ordered Sn0.1Si0.9 [No. 119], uniaxially strained by -0.5% along [001]
functional: PBE0
calculated smallest direct gap: 1.471 eV

SnSSe [No. 10], +3% uniaxial deformation along [001], cell otherwise fixed
functional: PBE+D3(BJ)
mean distance to the nearest neighbour: 2.652 Å
shortest distance from Se to its first shell of neighbours: 2.713 Å
longest distance from Se to its first shell of neighbours: 2.746 Å

β-tin silicon [No. 141], +1% (001) biaxial strain
functional: PBEsol
strain normal to the (001) plane: -1.129 %

SnAl3La2 [No. 25]
functional: PBEsol
density: 5.241 g/cm³
mean distance to the nearest neighbour: 2.818 Å
lattice constant a: 4.329 Å
lattice constant b: 4.491 Å
lattice constant c: 7.782 Å
mean distance from the Sn site to its 3 nearest neighbours: 2.652 Å

CsRbSbTlCl6 [F-43m]
functional: PBEsol
mean electron mass: 0.22 electron masses

Ba3Mn2WO9 [P63/mmc]
functional: PBE+U
energy of formation: -2.63 eV per atom

Hf3GeO8 [Cmmm]
functional: HSE06
calculated smallest direct gap: 4.224 eV

Sn3Zr5Se [No. 193], +1.6% (0001) biaxial strain
functional: PET-OMAD-S (machine-learned potential)
energy relative to the unstrained cell: 7.890 meV/atom
mean in-plane stress, positive in tension: 3.718 GPa

thortveitite-type cupric pyrophosphate, with the lattice vectors of Mn2P2O7
functional: LDA+U
net moment: 0.18 μB per atom

V2S3Se [P3m1], on the lattice of Hf2S3Se
functional: PBE+D3(BJ)
net moment: 0.35 μB per atom

ordered In0.5Ga0.5P [No. 31], -1.5% (001) biaxial strain
functional: GFN1-xTB (tight binding)
energy relative to the unstrained cell: 3.385 meV/atom
mean in-plane stress, positive in tension: -1.531 GPa

CrTiCSi [No. 160], uniaxially strained by -1.5% along [0001]
functional: r2SCAN
density of states within about 0.2 eV of the Fermi level: 0.857 states/eV per atom
mean Fermi velocity: 2.405 10⁵ m/s
energy relative to the unstrained cell: 1.708 meV/atom
uniaxial stress, positive in tension: -3.231 GPa

arsenic(III) selenide, two-dimensional structure
functional: PBE0@PBE
calculated band gap: 1.82 eV

NbWO5 [Amm2]
functional: PBEsol
volume: 13.5 Å³ per atom

InAlCdTe4 [No. 82]
functional: r2SCAN
calculated smallest direct gap: 1.810 eV

Ta2TiN3 [P-6m2], at 4 GPa
functional: LDA
volume: 9.9 Å³ per atom